- C16H24CoKO10 in R3: r2SCAN+rVV10 convex hull distance ΔE<sub>hull</sub> 235 meV/atom, cohesive energy 4.56 eV/atom, mass per unit volume 1.52 g cm⁻³
- Cs3Y2BiSe6 in C2/m: r2SCAN+rVV10 electron effective mass at 13° from the normal to the ab plane 0.53 mₑ, m<sub>e</sub>* along b 0.57 mₑ, effective mass of electrons at an angle of 13° to the crystallographic a axis 0.64 mₑ